First-principles data

a mean-field microkinetic model on rev-vdW-DF2 (worse than guessing on published processes) run on thermal ALD recipe for RuAl that doses RuF5 and then AlH3(N(CH3)3) onto the Al-terminated RuAl(100) substrate, doses: 10 Pa for 2 s then 100 Pa for 10 s, with 5 s purges (remark: this model missed its lab check; some by-products' volatility is assumed; saturation is unsure, as dense layers rebuild the surface; no growth of RuAl, with solid AlF3 favoured; that may be false, as this functional puts deposition too far uphill; the co-reactant alone keeps depositing its own metal; not yet steady) finished: net number of Al atoms deposited per unit area per cycle at 300 °C = -0.023 atoms/nm², net number of Ru atoms deposited per unit area per cycle at 300 °C = 0.00 atoms/nm²
a mean-field microkinetic model on optB88-vdW//rev-vdW-DF2 (worse than guessing on published processes) run on thermal ALD of Al3Ti on Al-terminated Al3Ti(110) from Ti(CH3)Cl3, then AlH(CH3)2, doses: 10 Pa for 2 s then 100 Pa for 10 s, with 5 s purges (remark: this model missed its lab check; the model has no sink for the precursor's carbon, so any that stays limits growth; saturation is unsure, as dense layers rebuild the surface; the cycles deposit an excess of the co-reactant's metal, off the film's composition, with solid Al4C3 favoured; the amount may depend on the film's assumed reach; the co-reactant alone keeps depositing its own metal) finished: net number of Al atoms deposited per unit area per cycle at 200 °C = 20000 atoms/nm², net number of Ti atoms deposited per unit area per cycle at 200 °C = 8.8 atoms/nm²
a mean-field microkinetic model on rev-vdW-DF2 (worse than guessing on published processes) run on thermal ALD growth of RhAl (Rh(acac)3 → Al(CH3)3 → H2) on RhAl(110) with Al/Rh termination, doses: 10 Pa for 2 s then 100 Pa for 10 s then 100 Pa for 10 s, with 5 s purges, acac: acetylacetonate (remark: this model missed its lab check; the model has no sink for the precursor's carbon, so any that stays limits growth; no growth of RhAl, with solid Al2O3 favoured; that may be false, as this functional puts deposition too far uphill) finished: net number of Al atoms deposited per unit area per cycle at 100 °C = 0.00 atoms/nm², net number of Rh atoms deposited per unit area per cycle at 100 °C = 0.00 atoms/nm²
a mean-field microkinetic model on r2SCAN+rVV10//rev-vdW-DF2 (worse than guessing on published processes) run on thermal ALD of NiAl on Al/Ni-terminated NiAl(110) from Ni(CH2CHCH2)Cp, then Al(CH3)2Cl, then H2, doses: 10 Pa for 2 s then 100 Pa for 10 s then 100 Pa for 10 s, with 5 s purges (remark: this model missed its lab check; the model has no sink for the precursor's carbon, so any that stays limits growth; self-limited growth, off the film's composition, with solid C favoured; not yet steady) finished: net number of Al atoms deposited per unit area per cycle at 200 °C = 0.66 atoms/nm², net number of Ni atoms deposited per unit area per cycle at 200 °C = 0.42 atoms/nm²
a mean-field microkinetic model on r2SCAN+rVV10//rev-vdW-DF2 (worse than guessing on published processes) run on thermal ALD of Al3Ta on Al-terminated Al3Ta(110) from TaCp(CO)4, then Al(CH3)2Cl, then H2, doses: 10 Pa for 2 s then 100 Pa for 10 s then 100 Pa for 10 s, with 5 s purges (remark: this model missed its lab check; the model has no sink for the precursor's carbon, so any that stays limits growth; the cycles deposit an excess of the co-reactant's metal, with solid C favoured; the co-reactant alone keeps depositing its own metal) finished: net number of Al atoms deposited per unit area per cycle at 300 °C = 1.0 atoms/nm², net number of Ta atoms deposited per unit area per cycle at 300 °C = 0.00 atoms/nm², net number of Al atoms deposited per unit area per cycle at 400 °C = 70 atoms/nm², net number of Ta atoms deposited per unit area per cycle at 400 °C = 0.00 atoms/nm²
a mean-field microkinetic model on RPBE//rev-vdW-DF2 (worse than guessing on published processes) run on thermal ALD of IrAl on Al/Ir-terminated IrAl(110) from Ir(C2H4)2Cp, then AlH3(N(CH3)3), doses: 10 Pa for 2 s then 100 Pa for 10 s, with 5 s purges (remark: this model missed its lab check; the model has no sink for the precursor's carbon, so any that stays limits growth; the cycles deposit an excess of the co-reactant's metal, with solid C favoured; the co-reactant alone keeps depositing its own metal) finished: net number of Al atoms deposited per unit area per cycle at 100 °C = 2.5 atoms/nm², net number of Ir atoms deposited per unit area per cycle at 100 °C = 0.00 atoms/nm², net number of Al atoms deposited per unit area per cycle at 200 °C = 2400 atoms/nm², net number of Ir atoms deposited per unit area per cycle at 200 °C = 0.00 atoms/nm², net number of Al atoms deposited per unit area per cycle at 300 °C = 250000 atoms/nm², net number of Ir atoms deposited per unit area per cycle at 300 °C = 0.00 atoms/nm²
a mean-field microkinetic model on r2SCAN+rVV10//rev-vdW-DF2 (worse than guessing on published processes) run on thermal ALD of CuAl2 on Al-terminated θ-CuAl2(001) from Cu(P(CH3)3)Cp, then AlH(CH3)2, doses: 10 Pa for 2 s then 100 Pa for 10 s, with 5 s purges (remark: this model missed its lab check; the precursor already loosens a ligand as it lands; the model has no sink for the precursor's carbon, so any that stays limits growth; saturation is unsure, as dense layers rebuild the surface; the cycles deposit an excess of the co-reactant's metal, off the film's composition, with solid Al4C3 favoured; the amount may depend on the film's assumed reach; the co-reactant alone keeps depositing its own metal) finished: net number of Al atoms deposited per unit area per cycle at 100 °C = 890 atoms/nm², net number of Cu atoms deposited per unit area per cycle at 100 °C = 12 atoms/nm²
a mean-field microkinetic model on rev-vdW-DF2 (worse than guessing on published processes) run on three-step thermal ALD of CoAl with CoH(PF3)4, Al(CH3)3 and H2 pulses, in that order, on CoAl(110) with mixed Al–Co termination, doses: 10 Pa for 2 s then 100 Pa for 10 s then 100 Pa for 10 s, with 5 s purges (remark: this model missed its lab check; growth from the precursor alone may be false; no growth of CoAl, with solid AlP favoured; that may be false, as this functional puts deposition too far uphill; not yet steady) finished: net number of Al atoms deposited per unit area per cycle at 200 °C = 0.54 atoms/nm², net number of Co atoms deposited per unit area per cycle at 200 °C = 0.0083 atoms/nm²
a mean-field microkinetic model on RPBE//rev-vdW-DF2 (worse than guessing on published processes) run on thermally activated atomic layer deposition of TiAl on (110)-oriented, aluminum-terminated gamma TiAl via a TiBr4–AlH(CH3)2 pulse sequence, doses: 10 Pa for 2 s then 100 Pa for 10 s, with 5 s purges (remark: this model missed its lab check; some by-products' volatility is assumed; saturation is unsure, as dense layers rebuild the surface; etching; that may be false, as this functional puts deposition too far uphill; the amount may depend on the film's assumed reach; the co-reactant alone keeps depositing its own metal; etching may be this functional's error) finished: net number of Al atoms deposited per unit area per cycle at 300 °C = -7.5 atoms/nm², net number of Ti atoms deposited per unit area per cycle at 300 °C = -7.5 atoms/nm²
a mean-field microkinetic model on r2SCAN+rVV10//rev-vdW-DF2 (worse than guessing on published processes) run on thermal ALD of Al3Sc on Al/Sc-terminated Al3Sc(111) from Sc(acac)3, then AlH3(N(CH3)3), doses: 10 Pa for 2 s then 100 Pa for 10 s, with 5 s purges, acac: acetylacetonate (remark: this model missed its lab check; the model has no sink for the precursor's carbon, so any that stays limits growth; saturation is unsure, as dense layers rebuild the surface; the cycles deposit an excess of the co-reactant's metal, with solid Al2O3 favoured; the co-reactant alone keeps depositing its own metal) finished: net number of Al atoms deposited per unit area per cycle at 100 °C = 64000 atoms/nm², net number of Sc atoms deposited per unit area per cycle at 100 °C = 0.00 atoms/nm², net number of Al atoms deposited per unit area per cycle at 200 °C = 4.2e+06 atoms/nm², net number of Sc atoms deposited per unit area per cycle at 200 °C = 0.00 atoms/nm², net number of Al atoms deposited per unit area per cycle at 300 °C = 1.2e+07 atoms/nm², net number of Sc atoms deposited per unit area per cycle at 300 °C = 0.00 atoms/nm²